First-principles data

| Crystal | Space group | Theory | Mixing energy relative to Sr₂SiF₈ and Sr₂GeF₈ in the C2/m structure [meV per atom] |
|---|---|---|---|
| Sr4SiGeF16 | C2/m | DFT-PBEsol | 1.286 |